GeH₄ on anatase TiO₂(101) with a fluorinated surface of 5.2 terminal F and 5.2 bridging F per nm², coverage 0.86 per nm², intact
functional: r2SCAN+rVV10
slab deformation energy: 0.00 eV
adsorbate distortion energy: 0.00 eV
adsorbate-surface interaction energy relative to the deformed fragments: -0.19 eV
E_c^nl contribution to E_ads: -0.14 eV
change in zero-point vibrational energy on adsorption: 0.03 eV
largest harmonic wavenumber of the adsorbed species: 2177 1/cm

dicobalt hexacarbonyl tert-butylacetylene adsorbed on Si(100)-(2×1), with one NH2 and one H on each dimer, and every NH2 on the same side of the row, coverage 0.42 per nm², intact
functional: r2SCAN+rVV10
slab deformation energy: 0.04 eV
adsorbate distortion energy: 0.03 eV
adsorbate-surface interaction energy relative to the deformed fragments: -0.80 eV
E_c^nl contribution to E_ads: -0.51 eV